Simulation summary

Ga3AlAs4 [P3m1, No. 156], (11-20) facet, 4.1 Å thin film
functional: GGA-PBE
average nearest-neighbor distance: 2.433 Å
film thickness measured between the outermost atomic centers: 2.506 Å
min. internuclear distance: 2.426 Å

MgZn3S3Te [P3m1, No. 156]
functional: PBE0
theoretical maximum bandgap in the neighbourhood of the Fermi energy: 2.055 eV
theoretical occupied-unoccupied gap: 2.055 eV

Bi4SeS5 [Pm, No. 6]
functional: vdW-DF-C09
electron band mass: 0.16 mₑ

GaN, neutral N monovacancy (V_N), 36-site supercell, μ_Ga at the Ga-rich limit
functional: PBE+D3(BJ)
remark: doubtful: it includes the strain energy of another functional's geometry
energy of formation: 2.8 eV

Al2CO [P-6m2], (11-20) surface, 8.6 Å film
functional: HSEsol
IP: 5.8 eV

NiSi [Pmmn, No. 59], (001) facet, 9.4 Å thin film
functional: GGA-PBEsol
average nearest-neighbor distance: 2.337 Å
film thickness measured between the outermost atomic centers: 7.870 Å
min. internuclear distance: 2.337 Å

NbSi3C4 [P3m1, No. 156], (11-20) facet, 4.7 Å thin film
functional: GGA-PBEsol
theoretical VBM–CBM gap: 0.0 eV

Cu, (111) facet, 8.4 Å thin film
functional: GGA-PBE
work function Φ: 4.7 eV
lab value: work function = 4.94 eV (single crystal, (111) face, clean surface)

GeSb2Se4 [R3m, No. 160], neutral Ge monovacancy (V_Ge), 28-atom supercell, elemental reference states
functional: vdW-DF-cx
remark: doubtful: it includes the strain energy of another functional's geometry
energy of formation: 1.7 eV

TiMoC [P3m1, No. 156], N atom occupying a C lattice site (N_C), sublattice concentration 1/9
functional: MACE-MPA-0 (machine-learned potential)
substitution energy: -1.0 eV

CdZnAl4O8 [F-43m, No. 216], neutral O monovacancy (V_O) (next to 3 Al and 1 Zn), 28-atom host supercell
functional: r²SCAN
average outward breathing displacement of the defect's nearest neighbours: -0.062 Å
maximum host-atom displacement: 0.444 Å

RuGe [Pm-3m, No. 221], (110) facet, 6.4 Å thin film
functional: rev-vdW-DF2
work function Φ: 5.0 eV

Mg2SnGeO6 [Cm, No. 8]
functional: SevenNet-l3i5 (machine-learned potential)
V/N: 12 Å³ per atom

CoAgAs2 [P-3m1, No. 164]
functional: SevenNet-l3i5 (machine-learned potential)
remark: without LO-TO splitting
ω_max(Γ): 243 cm-1

TiAlC2 [R-3m, No. 166], (10-10) facet, 5.3 Å thin film
functional: GGA-PBE
density of states within about 0.2 eV of the Fermi energy: 0.402 states/eV per atom

BeMgO2 [P3m1], neutral O vacancy (next to 3 Be and 1 Mg), 36-atom cell, from the pure elements
functional: SevenNet-l3i5 (machine-learned potential)
energy of formation: 6.5 eV